Computed values

Ga2AlAs3 (space group I-4m2), +1% (001) biaxial strain; PBEsol+D3(BJ); energy relative to the unstrained cell: 1.553 meV/atom; mean in-plane stress, positive in tension: 1.094 GPa
SrCdZnAs2 (space group P3m1), +3% (0001) biaxial strain; PBEsol+U; energy relative to the unstrained cell: 13.20 meV/atom; mean in-plane stress, positive in tension: 2.893 GPa
W4SSe7 (space group P3m1), -1% biaxial strain in the (0001) plane; GFN1-xTB (tight binding); energy relative to the unstrained cell: 2.390 meV/atom; mean in-plane stress, positive in tension: -2.121 GPa
In6SbAs2P3 (space group P31m), -2% (0001) biaxial strain; GGA-PBE; energy relative to the unstrained cell: 8.270 meV/atom; mean in-plane stress, positive in tension: -2.345 GPa
Ag2Cu2Al (space group R3m), +2.4% uniaxial strain parallel to [0001]; EAM (force field); energy relative to the unstrained cell: 2.886 meV/atom; uniaxial stress, positive in tension: 2.518 GPa
HfZrNb2O8 (space group Amm2), +2% biaxial strain in the (001) plane; r²SCAN; energy relative to the unstrained cell: 15.62 meV/atom; mean in-plane stress, positive in tension: 11.57 GPa
C5Si (space group P3m1), +1.5% (0001) biaxial strain; Tersoff (force field) (remark: doubtful: it relaxed to a cell whose proportions differ from the given one's by over 8%); energy relative to the unstrained cell: 59.78 meV/atom; mean in-plane stress, positive in tension: 53.48 GPa
ordered Sb2S1.5Te1.5 (space group C2/m), +0.75% (100) biaxial strain; PBE+D3(BJ); energy relative to the unstrained cell: 0.727 meV/atom; mean in-plane stress, positive in tension: 0.568 GPa
HfZr2Cr (space group Pmmm), -2% (010) biaxial strain; MACE-MPA-0 (machine-learned potential); energy relative to the unstrained cell: 6.712 meV/atom; mean in-plane stress, positive in tension: -2.597 GPa
ordered Hf0.375Ti0.625N (space group P2/m), +2% (001) biaxial strain; PET-OMat-S (machine-learned potential); energy relative to the unstrained cell: 11.81 meV/atom; mean in-plane stress, positive in tension: 8.986 GPa
ZrGeO4 (zirconium orthogermanate) (space group I-4m2), +1.5% (110) biaxial strain; rigid-ion Morse (force field) (remark: doubtful: it relaxed to a cell whose proportions differ from the given one's by over 8%); energy relative to the unstrained cell: 4.814 meV/atom; mean in-plane stress, positive in tension: 4.143 GPa
C49 zirconium disilicide, +1.2% (001) biaxial strain; PET-OMAD-S (machine-learned potential); energy relative to the unstrained cell: 3.157 meV/atom; mean in-plane stress, positive in tension: 2.531 GPa
Pt2NiCu9 (space group P4/mmm), -3% (110) biaxial strain; SevenNet-0 (machine-learned potential); energy relative to the unstrained cell: 16.77 meV/atom; mean in-plane stress, positive in tension: -7.210 GPa
Bi2InSbTe6, two-dimensional structure, +0.5% equibiaxial in-plane strain; PET-OMat-S (machine-learned potential); energy relative to the unstrained cell: 0.325 meV/atom; mean in-plane stress, positive in tension: 0.312 N/m
MnFe3 (space group P4/mmm), under biaxial strain of +2% in the (110) plane, other dimensions fixed; MEAM (force field); energy relative to the unstrained cell: 10.16 meV/atom; mean in-plane stress, positive in tension: 6.536 GPa
ordered Sc0.75Al0.25N (space group Cmmm), +2% uniaxial strain parallel to [001]; r²SCAN; energy relative to the unstrained cell: 5.108 meV/atom; uniaxial stress, positive in tension: 7.559 GPa